* InAl3P4 (P-43m), K on Al's site, an ordered alloy: hybrid DFT (HSE06) (remark: this charge state isn't settled) nearest-neighbor K-P distance (charge state -2) 2.84 angstrom, K dopant offset from the lattice site at q = -2 0.48 angstrom